First-principles data

Formula  Method  Remark  Result
Zr₃Al₃C₅(0001) deposited on PrOI(001)  r2SCAN+rVV10  this method failed a lab check: work of separation  work of separation 0.37 J/m²
Zr₂Si on top of Si(110), with Zn segregated at the interface  r2SCAN with HSE06 band edges  this method failed its lab check  electron barrier 0.37 eV; hole barrier 0.75 eV
ZnGeP₂(110)/CuGaS₂(110) interface  HSE06  not checked against measurements  valence offset (film less substrate) 0.31 eV; conduction offset (film less substrate) -0.01 eV
Bi₂OS₂(001) deposited on SrTiN₂(001)  r2SCAN+rVV10  -  work of separation 0.89 J/m²; shortest distance across 2.98 Å; interface dipole 1.84 eV